DFT results

Crystal  Symmetry  Functional  E$_{f}$ [eV/atom]
triclinic B2 Cl1 La1 O4  P$\bar{1}$  DFT-PBEsol  -2.79